Formula  Symmetry  Method  Result
Co3Ni12Pt  #123  DFT-r2SCAN  worst-axis resistivity scaling figure of merit ρ0 × λ 7.84 ×10⁻¹⁶ Ω m²; spin polarisation of the current 53 %
ScHf2ZrP4  #10  DFT-r2SCAN  worst-axis resistivity scaling figure of merit ρ0 × λ 13.6 ×10⁻¹⁶ Ω m²
La2BiSb  R-3m  r2SCAN+rVV10  worst-axis resistivity scaling figure of merit ρ0 × λ 205 ×10⁻¹⁶ Ω m²
ZrPd2Pt8  C2/m  DFT-r2SCAN  worst-axis resistivity scaling figure of merit ρ0 × λ 14.0 ×10⁻¹⁶ Ω m²